Simulation summary

Crystal & Symmetry & Case & Theory & Workfunction [eV] \\
\hline
Hf3 Si2(101) slab & P4/mbm, tetragonal & 9.6 Å thick film & GAM & 3.61 \\